DFT results

LiBa₂In in Fm-3m, No. 225
functional: the RPA on formation and cohesion (on PBEsol's orbitals)
remark: from fcc In
RPA formation energy: -0.24 eV/atom

BaMg₂P₂ in I4/mmm, No. 139, element: Ba
functional: PET-MAD, harmonic (on a structure that the potential relaxed and DFT didn't)
wavenumber of the lowest-lying q = 0 optical phonon computed with an ML potential (negative for an unstable mode): 60 cm^-1
ML-potential frequency of the top Gamma-point phonon excluding the LO shift: 349 cm^-1
phonon ω_min over cell-doubling q (ML potential, < 0 if imaginary): 32 cm^-1
largest imaginary phonon frequency from a machine-learning potential (given as negative, 0 if none): 0 cm^-1
phonon ω_max (MLIP): 392 cm^-1
average phonon frequency from a machine-learning interatomic potential: 208 cm^-1

CoN₂O₂F₄ in P-1, No. 2
functional: r²SCAN+U+rVV10
maximum magnetic moment on an individual atom: 2.92 μ_B
volume magnetization μ_0M: 0.32 T
magnitude of the spin polarisation of the Fermi-level density of states: 100 %
energetic preference for ferromagnetism over the lowest-lying alternative ordering: 32 meV per magnetic atom

BaCuFeS₃ in Ama2, No. 40, transition: Néel
functional: r²SCAN fit to orders, Monte Carlo
T_N from exchange constants fitted to spin-configuration energies: 437 K

SrFeO₂F in Ima2, No. 46
functional: r²SCAN+U
V/N: 12.5 A^3/atom

CsNbI4Cl2 in C2
functional: r2SCAN
electronic dielectric permittivity ε_el (r2SCAN meta-GGA): 4.36

Cs2ZnOs(CN)6 in Fm-3m
functional: r²SCAN+rVV10
V/N: 18.5 A^3/atom

Li5Hg2As3Se12 in I-4, ion: Li, by: vacancy, directions: 1
functional: a learned potential (on structures that it relaxed and DFT didn't)
activation energy for lithium migration by the vacancy mechanism along the most favourable path, from a machine-learned interatomic potential: 0.33 eV